DFT results

Q: What does LAK on r²SCAN geometries give for a Ga atom (with a share of the trapped electrons; neighbours O at 1.85, 1.94 and 1.99 Å; nearest metal Ga at 2.38 Å; 2.45 Å from the defect) at interstitial H (charge -1; as a hydroxyl; nearest metals Ga at 2.4 Å, Zn at 2.5 Å, Ga at 2.7 Å, Zn at 2.8 Å and Ga at 2.9 Å) in amorphous gallium zinc oxide with an atomic Ga:Zn ratio of 2:1 (remark: such values missed their lab check; a learned potential made the glass; metals trap two of the electrons; includes a lasting rearrangement of the glass; the sign means little, as η is near 1)?
A: The quadrupole coupling C_Q of ⁷¹Ga is -30.6 MHz and the field-gradient asymmetry η is 0.87.

Q: What does r2SCAN give for a Ga atom (bonded to 4 O; 3.95 Å from the defect) at an O vacancy (charge +2; the missing O was bonded to 1 Ga and 2 Zn; nearest metals Ga at 2.2 Å, Zn at 2.4 Å, Zn at 2.6 Å, Ga at 3.2 Å and Ga at 3.5 Å) in amorphous In-Ga-Zn oxide (In:Ga:Zn = 1:4:1) (remark: such values missed their lab check; a learned potential made the glass; includes a lasting rearrangement of the glass)?
A: The quadrupole coupling C_Q of ⁷¹Ga is 19.0 MHz and the field-gradient asymmetry η is 0.26.

Q: What does r2SCAN give for a Ga atom (bonded to 4 O; 3.26 Å from the defect) at an O vacancy holding two H (charge +2; as one H on metal and a hydroxyl; the missing O was bonded to 3 Ga; nearest metals Ga at 1.8 Å, Ga at 1.8 Å, Ga at 2.3 Å, Ga at 2.9 Å and Ga at 3.3 Å) in amorphous Ga2O3 (remark: such values missed their lab check; a learned potential made the glass)?
A: The quadrupole coupling C_Q of ⁷¹Ga is 14.6 MHz and the field-gradient asymmetry η is 0.55.

Task: estimate the HSE06 on r²SCAN geometries result for a Ga atom (bonded to 4 O and 1 H; to 5 O without the defect; 1.74 Å from the defect) at an O vacancy holding two H (charge 0; as two H on metals; the missing O was bonded to 3 Ga; nearest metals Ga at 1.7 Å, Ga at 1.9 Å, Ga at 2.1 Å, Zn at 2.9 Å and Ga at 3.0 Å) in amorphous Ga-Zn oxide (Ga:Zn = 5:1) (remark: such values missed their lab check; a learned potential made the glass; the sign means little, as η is near 1).
Answer: quadrupole coupling C_Q of ⁷¹Ga 21.7 MHz

Task: estimate the HSE06 on r²SCAN geometries result for a Ga atom (bonded to 4 O; to 6 O without the defect; 2.44 Å from the defect) at an O vacancy holding one H (charge -1; as H on metal; the missing O was bonded to 3 Ga; nearest metals Ga at 1.9 Å, Ga at 2.1 Å, Ga at 2.4 Å, Ga at 2.7 Å and Ga at 3.4 Å) in amorphous indium gallium oxide with an atomic In:Ga ratio of 1:2 (remark: such values missed their lab check; a learned potential made the glass; it may ionize in a larger cell; metals trap two of the electrons, and in HSE06 such forms are almost never as stable as charge +1).
Answer: quadrupole coupling C_Q of ⁷¹Ga 24.7 MHz

Task: estimate the r2SCAN result for a Ga atom (bonded to 5 O; 3.99 Å from the defect) at an O vacancy holding two H (charge +2; as one H on metal and a hydroxyl; the missing O was bonded to 3 Ga; nearest metals Ga at 1.8 Å, Ga at 2.1 Å, Ga at 2.1 Å, Ga at 3.1 Å and Ga at 3.6 Å) in amorphous indium gallium oxide with an atomic In:Ga ratio of 1:5 (remark: such values missed their lab check; a learned potential made the glass; the sign means little, as η is near 1).
Answer: quadrupole coupling C_Q of ⁷¹Ga -12.5 MHz and field-gradient asymmetry η 0.94